Relaxed structures from a DFT study of the reaction B2H6(g) → BH3* + BH3(g) (dissociative adsorption; one BH3 stays on the Ga atom) at the two atoms of one dimer (bare Ge and bare Ga) on otherwise H-covered Ge(001)-2×1

They can include metastable forms and reference structures, such as a clean host or a free molecule. Learned potentials proposed many of the starting structures, and made any amorphous part.

A slab (BGaGe111H49, net moment 1 μB), relaxed in r2SCAN+rVV10 with the first 64 atoms held:
162
Lattice="16.001 0 0 0 16.001 0 0 0 27.5" pbc="T T F"
H 2 0.829 6
H 6 0.829 6
H 10.001 0.829 6
H 14.001 0.829 6
H 2 3.171 6
H 6 3.171 6
H 10.001 3.171 6
H 14.001 3.171 6
H 2 4.829 6
H 6 4.829 6
H 10.001 4.829 6
H 14.001 4.829 6
H 2 7.171 6
H 6 7.171 6
H 10.001 7.171 6
H 14.001 7.171 6
H 2 8.83 6
H 6 8.83 6
H 10.001 8.83 6
H 14.001 8.83 6
H 2 11.172 6
H 6 11.172 6
H 10.001 11.172 6
H 14.001 11.172 6
H 2 12.83 6
H 6 12.83 6
H 10.001 12.83 6
H 14.001 12.83 6
H 2 15.172 6
H 6 15.172 6
H 10.001 15.172 6
H 14.001 15.172 6
Ge 2 2 7
Ge 6 2 7
Ge 10.001 2 7
Ge 14.001 2 7
Ge 2 6 7
Ge 6 6 7
Ge 10.001 6 7
Ge 14.001 6 7
Ge 2 10.001 7
Ge 6 10.001 7
Ge 10.001 10.001 7
Ge 14.001 10.001 7
Ge 2 14.001 7
Ge 6 14.001 7
Ge 10.001 14.001 7
Ge 14.001 14.001 7
Ge 0 2 8.414
Ge 4 2 8.414
Ge 8.001 2 8.414
Ge 12.001 2 8.414
Ge 0 6 8.414
Ge 4 6 8.414
Ge 8.001 6 8.414
Ge 12.001 6 8.414
Ge 0 10.001 8.414
Ge 4 10.001 8.414
Ge 8.001 10.001 8.414
Ge 12.001 10.001 8.414
Ge 0 14.001 8.414
Ge 4 14.001 8.414
Ge 8.001 14.001 8.414
Ge 12.001 14.001 8.414
Ge 4.03 0 9.822
Ge 7.966 0 9.821
Ge 12.032 0 9.822
Ge 15.969 0 9.822
Ge 4.03 3.999 9.82
Ge 7.969 4.001 9.822
Ge 12.033 4 9.822
Ge 15.973 3.998 9.819
Ge 4.032 8 9.823
Ge 7.976 8.001 9.83
Ge 12.032 8 9.827
Ge 15.966 8.001 9.827
Ge 4.03 12.002 9.82
Ge 7.969 12 9.822
Ge 12.033 12 9.822
Ge 15.972 12.003 9.819
Ge 1.999 0 11.149
Ge 9.998 0 11.144
Ge 2.001 3.999 11.148
Ge 10 3.998 11.149
Ge 2 8 11.149
Ge 2 12.002 11.148
Ge 9.999 12.003 11.149
Ge 10.006 8.001 11.17
Ge 5.998 0 11.318
Ge 14.002 0 11.32
Ge 5.997 3.996 11.314
Ge 14.007 3.994 11.312
Ge 6.002 8.001 11.321
Ge 13.995 8 11.332
Ge 5.997 12.005 11.314
Ge 14.007 12.007 11.312
Ge 1.999 2 12.512
Ge 9.998 1.997 12.508
Ge 2.001 5.999 12.51
Ge 10.024 5.997 12.536
Ge 2.001 10.002 12.51
Ge 10.025 10.004 12.536
Ge 1.999 14.001 12.512
Ge 9.998 14.004 12.508
Ge 5.997 1.999 12.78
Ge 14.001 1.999 12.781
Ge 5.994 5.993 12.774
Ge 14.002 5.983 12.778
Ge 5.995 10.008 12.774
Ge 14.002 10.018 12.778
Ge 5.997 14.002 12.78
Ge 14.001 14.002 12.782
Ge 0.118 2 14.073
Ge 3.881 2 14.071
Ge 8.115 1.997 14.067
Ge 11.88 1.986 14.066
Ge 11.916 5.94 14.109
Ge 0.118 5.997 14.067
Ge 3.882 5.998 14.071
Ge 8.104 5.974 14.072
Ge 0.118 10.005 14.066
Ge 3.882 10.003 14.071
Ge 8.104 10.026 14.072
Ge 11.917 10.061 14.11
Ge 0.118 14.001 14.073
Ge 3.881 14.001 14.071
Ge 8.115 14.005 14.066
Ge 11.88 14.015 14.066
Ga 11.284 8.001 15.172
Ge 0.752 0 15.333
Ge 3.248 0 15.333
Ge 8.749 0 15.331
Ge 11.244 0 15.33
Ge 0.753 4.001 15.333
Ge 3.248 3.999 15.334
Ge 8.751 3.984 15.344
Ge 11.243 3.957 15.348
Ge 0.75 8.001 15.324
Ge 3.247 8.001 15.328
Ge 8.619 8.001 15.31
Ge 0.754 12.001 15.333
Ge 3.249 12.002 15.333
Ge 8.751 12.017 15.344
Ge 11.242 12.044 15.349
H 0.217 -0.001 16.776
H 3.784 0.001 16.774
H 8.211 -0.001 16.772
H 11.783 0.001 16.77
H 0.217 4.001 16.775
H 3.786 4 16.775
H 8.206 3.982 16.781
H 11.777 3.952 16.79
H 0.217 8 16.768
H 3.776 8.001 16.773
H 0.217 11.998 16.775
H 3.786 12.002 16.775
H 8.206 12.017 16.781
H 11.776 12.051 16.79
H 11.194 7.998 16.929
B 9.909 8.006 17.029
H 9.649 6.967 17.57
H 9.657 9.051 17.56

A slab (BGaGe111H49, net moment 1 μB), relaxed in r2SCAN+rVV10 with the first 64 atoms held:
162
Lattice="16.001 0 0 0 16.001 0 0 0 27.5" pbc="T T F"
H 2 0.829 6
H 6 0.829 6
H 10.001 0.829 6
H 14.001 0.829 6
H 2 3.171 6
H 6 3.171 6
H 10.001 3.171 6
H 14.001 3.171 6
H 2 4.829 6
H 6 4.829 6
H 10.001 4.829 6
H 14.001 4.829 6
H 2 7.171 6
H 6 7.171 6
H 10.001 7.171 6
H 14.001 7.171 6
H 2 8.83 6
H 6 8.83 6
H 10.001 8.83 6
H 14.001 8.83 6
H 2 11.172 6
H 6 11.172 6
H 10.001 11.172 6
H 14.001 11.172 6
H 2 12.83 6
H 6 12.83 6
H 10.001 12.83 6
H 14.001 12.83 6
H 2 15.172 6
H 6 15.172 6
H 10.001 15.172 6
H 14.001 15.172 6
Ge 2 2 7
Ge 6 2 7
Ge 10.001 2 7
Ge 14.001 2 7
Ge 2 6 7
Ge 6 6 7
Ge 10.001 6 7
Ge 14.001 6 7
Ge 2 10.001 7
Ge 6 10.001 7
Ge 10.001 10.001 7
Ge 14.001 10.001 7
Ge 2 14.001 7
Ge 6 14.001 7
Ge 10.001 14.001 7
Ge 14.001 14.001 7
Ge 0 2 8.414
Ge 4 2 8.414
Ge 8.001 2 8.414
Ge 12.001 2 8.414
Ge 0 6 8.414
Ge 4 6 8.414
Ge 8.001 6 8.414
Ge 12.001 6 8.414
Ge 0 10.001 8.414
Ge 4 10.001 8.414
Ge 8.001 10.001 8.414
Ge 12.001 10.001 8.414
Ge 0 14.001 8.414
Ge 4 14.001 8.414
Ge 8.001 14.001 8.414
Ge 12.001 14.001 8.414
Ge 4.031 0 9.823
Ge 7.968 0 9.821
Ge 12.033 0 9.821
Ge 15.97 0 9.82
Ge 4.027 3.998 9.818
Ge 7.972 4 9.821
Ge 12.034 3.999 9.82
Ge 15.97 3.999 9.819
Ge 4.031 8 9.825
Ge 7.982 8.001 9.833
Ge 12.028 8 9.832
Ge 15.962 8.001 9.827
Ge 4.027 12.003 9.818
Ge 7.972 12.001 9.821
Ge 12.034 12.002 9.82
Ge 15.97 12.002 9.819
Ge 1.999 0 11.148
Ge 9.999 0 11.144
Ge 1.998 3.999 11.147
Ge 10.004 4 11.148
Ge 1.997 8.001 11.148
Ge 1.998 12.002 11.147
Ge 10.004 12 11.148
Ge 10.005 8 11.185
Ge 6 0 11.32
Ge 14.003 0 11.317
Ge 5.995 3.99 11.308
Ge 14.004 3.998 11.314
Ge 6.006 8.001 11.321
Ge 13.994 8 11.336
Ge 5.995 12.011 11.308
Ge 14.004 12.003 11.314
Ge 1.998 2 12.511
Ge 10.003 1.998 12.504
Ge 1.995 5.999 12.509
Ge 10.036 5.991 12.548
Ge 1.996 10.002 12.509
Ge 10.037 10.009 12.548
Ge 1.998 14.001 12.511
Ge 10.003 14.002 12.504
Ge 5.997 2 12.783
Ge 14.002 1.999 12.777
Ge 5.978 5.986 12.767
Ge 13.989 5.984 12.785
Ge 5.978 10.015 12.767
Ge 13.99 10.017 12.785
Ge 5.997 14.001 12.782
Ge 14.002 14.003 12.777
Ge 0.116 2 14.07
Ge 3.879 2 14.071
Ge 8.121 1.993 14.064
Ge 11.884 1.986 14.062
Ge 8.091 5.905 14.059
Ge 0.112 5.997 14.064
Ge 3.873 5.997 14.072
Ge 11.918 5.984 14.137
Ge 0.112 10.004 14.064
Ge 3.873 10.004 14.072
Ge 11.918 10.017 14.137
Ge 8.091 10.096 14.059
Ge 0.116 14.001 14.07
Ge 3.879 14.001 14.071
Ge 8.121 14.008 14.064
Ge 11.884 14.014 14.062
Ge 8.732 8 15.087
Ge 0.751 0 15.331
Ge 3.246 0 15.332
Ge 8.758 0 15.329
Ge 11.251 0 15.326
Ge 0.748 4.001 15.33
Ge 3.243 3.998 15.334
Ge 11.27 3.966 15.341
Ge 0.743 8.001 15.323
Ge 3.241 8 15.328
Ga 11.305 8.001 15.327
Ge 0.748 12 15.33
Ge 3.243 12.003 15.334
Ge 11.271 12.035 15.341
Ge 8.779 3.957 15.366
Ge 8.779 12.044 15.366
H 0.216 -0.001 16.773
H 3.783 0.001 16.774
H 8.215 -0.001 16.768
H 11.789 0.001 16.767
H 11.788 3.935 16.789
H 0.213 4 16.773
H 3.782 4.001 16.775
H 8.218 3.97 16.796
H 0.212 8 16.767
H 3.776 8.001 16.771
H 0.213 12 16.773
H 3.782 12.001 16.775
H 8.218 12.03 16.796
H 11.788 12.067 16.789
H 8.542 7.998 16.863
B 9.845 8.002 16.988
H 10.07 6.947 17.507
H 10.065 9.059 17.504

A slab (BGaGe111H49, net moment 1 μB), relaxed in r2SCAN+rVV10 with the first 64 atoms held:
162
Lattice="16.001 0 0 0 16.001 0 0 0 27.5" pbc="T T F"
H 2 0.829 6
H 6 0.829 6
H 10.001 0.829 6
H 14.001 0.829 6
H 2 3.171 6
H 6 3.171 6
H 10.001 3.171 6
H 14.001 3.171 6
H 2 4.829 6
H 6 4.829 6
H 10.001 4.829 6
H 14.001 4.829 6
H 2 7.171 6
H 6 7.171 6
H 10.001 7.171 6
H 14.001 7.171 6
H 2 8.83 6
H 6 8.83 6
H 10.001 8.83 6
H 14.001 8.83 6
H 2 11.172 6
H 6 11.172 6
H 10.001 11.172 6
H 14.001 11.172 6
H 2 12.83 6
H 6 12.83 6
H 10.001 12.83 6
H 14.001 12.83 6
H 2 15.172 6
H 6 15.172 6
H 10.001 15.172 6
H 14.001 15.172 6
Ge 2 2 7
Ge 6 2 7
Ge 10.001 2 7
Ge 14.001 2 7
Ge 2 6 7
Ge 6 6 7
Ge 10.001 6 7
Ge 14.001 6 7
Ge 2 10.001 7
Ge 6 10.001 7
Ge 10.001 10.001 7
Ge 14.001 10.001 7
Ge 2 14.001 7
Ge 6 14.001 7
Ge 10.001 14.001 7
Ge 14.001 14.001 7
Ge 0 2 8.414
Ge 4 2 8.414
Ge 8.001 2 8.414
Ge 12.001 2 8.414
Ge 0 6 8.414
Ge 4 6 8.414
Ge 8.001 6 8.414
Ge 12.001 6 8.414
Ge 0 10.001 8.414
Ge 4 10.001 8.414
Ge 8.001 10.001 8.414
Ge 12.001 10.001 8.414
Ge 0 14.001 8.414
Ge 4 14.001 8.414
Ge 8.001 14.001 8.414
Ge 12.001 14.001 8.414
Ge 4.03 0 9.822
Ge 7.966 0 9.821
Ge 12.032 0 9.822
Ge 15.969 0 9.822
Ge 4.03 3.999 9.82
Ge 7.969 4.001 9.822
Ge 12.033 4 9.822
Ge 15.972 3.998 9.819
Ge 4.032 8 9.823
Ge 7.976 8.001 9.83
Ge 12.031 8 9.828
Ge 15.965 8.001 9.827
Ge 4.03 12.002 9.82
Ge 7.969 12.001 9.822
Ge 12.033 12 9.822
Ge 15.972 12.003 9.818
Ge 1.999 0 11.148
Ge 9.998 0 11.144
Ge 2 3.999 11.147
Ge 9.999 3.999 11.149
Ge 2 8 11.149
Ge 2 12.002 11.147
Ge 9.999 12.003 11.15
Ge 10.006 8.001 11.172
Ge 5.998 0 11.318
Ge 14.001 0 11.32
Ge 5.997 3.996 11.314
Ge 14.006 3.994 11.313
Ge 6.002 8.001 11.321
Ge 13.995 8 11.332
Ge 5.998 12.005 11.314
Ge 14.007 12.006 11.312
Ge 1.998 2 12.511
Ge 9.998 1.997 12.508
Ge 2 5.999 12.51
Ge 10.024 5.997 12.537
Ge 2.001 10.002 12.51
Ge 10.024 10.004 12.537
Ge 1.999 14.001 12.511
Ge 9.998 14.004 12.508
Ge 5.997 1.999 12.78
Ge 14.001 1.999 12.781
Ge 5.995 5.993 12.775
Ge 14 5.983 12.779
Ge 5.995 10.008 12.775
Ge 14.001 10.018 12.778
Ge 5.997 14.002 12.78
Ge 14.001 14.002 12.781
Ge 0.117 2 14.072
Ge 3.88 2 14.07
Ge 8.115 1.997 14.066
Ge 11.879 1.986 14.066
Ge 11.914 5.941 14.111
Ge 0.117 5.997 14.067
Ge 3.881 5.998 14.07
Ge 8.104 5.976 14.074
Ge 0.118 10.004 14.066
Ge 3.882 10.003 14.07
Ge 8.104 10.026 14.074
Ge 11.915 10.06 14.112
Ge 0.117 14.001 14.072
Ge 3.88 14.001 14.071
Ge 8.115 14.005 14.066
Ge 11.88 14.015 14.066
Ga 11.276 8.001 15.175
Ge 0.752 0 15.332
Ge 3.247 0 15.332
Ge 8.749 0.001 15.33
Ge 11.244 0 15.329
Ge 0.753 4 15.332
Ge 3.248 3.999 15.332
Ge 8.75 3.984 15.345
Ge 11.242 3.957 15.349
Ge 0.75 8 15.324
Ge 3.247 8.001 15.328
Ge 8.613 8.001 15.318
Ge 0.754 12 15.332
Ge 3.248 12.001 15.333
Ge 8.75 12.018 15.345
Ge 11.242 12.045 15.349
H 0.216 -0.001 16.774
H 3.784 0.001 16.773
H 8.211 0 16.771
H 11.783 0 16.77
H 11.775 3.95 16.791
H 0.217 4.001 16.774
H 3.785 4 16.774
H 8.206 3.981 16.782
H 0.216 8 16.767
H 3.779 8.001 16.771
H 0.217 11.998 16.773
H 3.786 12.002 16.774
H 8.206 12.019 16.782
H 11.776 12.053 16.791
H 11.193 8.011 16.931
B 9.907 7.992 17.036
H 9.664 6.941 17.561
H 9.643 9.026 17.583
